- amorphous InGaZnO4 of low density (5.24 g/cm³), In atom (neighbours O at 2.05, 2.10, 2.13, 2.18 and 2.19 Å; nearest metal Zn at 2.99 Å; 4.66 Å from the defect) at an O vacancy holding one H (charge 0; as H on metal; the missing O was bonded to 2 In and 1 Ga; nearest metals Ga at 1.9 Å, In at 2.3 Å, In at 2.4 Å, In at 2.9 Å and Ga at 3.2 Å): r2SCAN meta-GGA (remark: not checked against measurements; a learned potential made the glass; this method's Ga and In couplings were 30 to 70% too small in two measured radicals; the isotropic part lacks core polarization; this form is never the stable one in HSE06) ¹¹⁵In hyperfine tensor average (Axx + Ayy + Azz)/3 117 MHz, ¹¹⁵In HFCC (smallest-magnitude principal component) 115 MHz, ¹¹⁵In A-tensor principal value (middle by absolute value) 115 MHz, largest-magnitude eigenvalue of the In-115 hyperfine matrix 120 MHz
- amorphous In-Ga-Zn-O (In:Ga:Zn = 4:2:3), In atom (neighbours O at 2.11, 2.13, 2.19 and 2.23 Å; nearest metal Ga at 3.12 Å; 2.22 Å from the defect) with the most spin in its sphere at an O vacancy with one H 3.1 Å away (charge 0; as H on metal; the missing O was bonded to 1 In, 1 Ga and 2 Zn; the metals nearest to the vacant site are Zn at 1.9 Å, In at 2.2 Å, In at 2.4 Å, Ga at 2.7 Å and Ga at 3.4 Å): r2SCAN meta-GGA (remark: not checked against measurements; a learned potential made the glass; it may ionize in a larger cell; this method's Ga and In couplings were 30 to 70% too small in two measured radicals; the isotropic part lacks core polarization; this form is never the stable one in HSE06) ¹¹⁵In hyperfine tensor average (Axx + Ayy + Azz)/3 3147 MHz, ¹¹⁵In HFCC (smallest-magnitude principal component) 3080 MHz, ¹¹⁵In A-tensor principal value (middle by absolute value) 3085 MHz, largest-magnitude eigenvalue of the In-115 hyperfine matrix 3274 MHz